Simulation summary

| formula | symmetry | case | method | remark | result | lab value |
|---|---|---|---|---|---|---|
| PtGeTe | #198 | (001) surface, slab thickness = 9.4 Å | PET-OMat-S (machine-learned potential) | - | specific surface energy 0.65 J m⁻² | - |
| FeB-type ZrGe | - | (001) surface, slab thickness = 5.4 Å | HSE06 | - | calculated bandgap 0.00 eV | bulk ZrGe (Pnma): band gap = 0 eV (metallic, no gap) |
| YScGa | #129 | (100) surface, slab thickness = 10.6 Å | PBEsol | - | specific surface energy 1.31 J m⁻² | - |
| GaSnBi | - | (110) slab, approximately 12 Å thick | vdW-DF | doubtful | density of states within about 0.2 eV of the Fermi energy 0.429 states/eV per atom | - |
| Ca2Pt4NiGe3 | #115 | Ge_Pt (q = 0) (site 3 of 3), periodic cell with 30 atoms | PBEsol | - | density of states within about 0.4 eV of the Fermi energy 0.569 states/eV per atom | - |
| Fe3Co2Pd | #123 | (110) surface, slab thickness = 5.8 Å | HSE06 | - | workfunction 4.74 eV | - |
| HfRh6Si4 | #187 | Ir_Rh (5-fold site), sublattice concentration 1/18 | MACE-MPA-0 (machine-learned potential) | - | substitution energy 0.32 eV | - |
| MoRu3 | #194 | - | HSE06 | - | calculated bandgap 0.00 eV | - |
| 3R-ScCuO2 | - | - | PBEsol | - | lattice parameter a 3.202 Å; lattice constant c 16.93 Å | a = 3.22, c = 17.099 Å (delafossite) |
| ZrCuAl2 | #123 | Zr_Cu (q = 0), 32-atom supercell, elemental reference states | HSE06 | doubtful: it includes the strain energy of another functional's geometry | energy of formation 0.79 eV | - |
| Nb12Se3S | Fm-3 | - | r2SCAN | - | volume per atom 16.8 Å³/atom | - |
| La3Pd2Ag | #167 | Ag_Pd (q = 0), periodic cell with 24 atoms | r2SCAN | - | density of states within about 0.4 eV of the Fermi energy 0.891 states/eV per atom | - |
| CaMgSb | #139 | - | r2SCAN | - | lattice parameter a 4.459 Å; lattice constant c 16.12 Å | - |
| ScPdP | Pnma | - | MACE-MPA-0 (machine-learned potential) | - | volume per atom 16.0 Å³/atom | - |
| Ga5PSb4 | #44 | (010) surface, slab thickness = 10.6 Å | LDA | doubtful: it includes the strain energy of another functional's geometry | specific surface energy 0.69 J m⁻² | - |
| Ti8C2N | #12 | (001) surface, slab thickness = 9.0 Å | r2SCAN | - | workfunction 4.45 eV | - |
| TiCu2 | #227 | Sc_Ti, sublattice concentration 1/8 | HSE06 | - | density of states within about 0.4 eV of the Fermi energy 0.478 states/eV per atom; electron spin polarization in an energy window around EF 0.28 %; net spin magnetisation per cell 17.53 μ_B; largest on-site spin moment 1.708 μ_B | - |
| 2H-SiC | #186 | - | TPSS | - | optical absorption threshold at 10 per micron 4.803 eV; R(589 nm) 22.12 %; refractive index n (λ = 589 nm) 2.776; imaginary refractive index (589 nm) 0.000; refractive index n (λ = 193 nm) 3.728; imaginary refractive index (193 nm) 2.182 | refractive index = 2.6686 (2H, at 500 nm) |
| MnFeAu4Zn2 | #123 | - | LDA | doubtful | MAE (positive for easy axis) -0.033 meV atom⁻¹; MAE per unit volume (positive for easy-axis anisotropy) -0.352 MJ/m³ | - |
| corundum-type Ti2O3 | - | - | GFN1-xTB (tight binding) | - | density of states within about 0.4 eV of the Fermi energy 1.627 states/eV per atom | - |
| Sr2AgGa | P4/mmm | - | PBEsol | - | elastic stiffness c33 47.60 GPa; elastic stiffness c44 23.17 GPa; Poisson's ratio (Voigt–Reuss–Hill average) 0.255; aggregate compressional wave velocity VP 3.380 km s⁻¹; isotropic aggregate VS 1.937 km s⁻¹; θD from elastic constants 210.2 K | - |
| Hf2Nb2In | #139 | Zn_In, sublattice concentration 1/5 | HSE06 | - | substitution energy 0.25 eV | - |
| V5S4 | #87 | Ag_V (12-fold site), sublattice concentration 1/15 | SG4 | - | density of states within about 0.4 eV of the Fermi energy 0.701 states/eV per atom | - |
| WPt12 | #204 | - | HSE06 | - | density of states within about 0.4 eV of the Fermi energy 0.752 states/eV per atom | - |